Computed values

ZrRuZn₂ (space group P4/mmm)
functional: PET-OMat-S (machine-learned potential)
ΔH_f: -0.25 eV per atom

LiMgCuSn (space group F4̄3m), in the unit cell of LiMgPtSn
functional: HISS
average DOS within approximately ±0.2 eV of the Fermi level: 0.128 states/eV per atom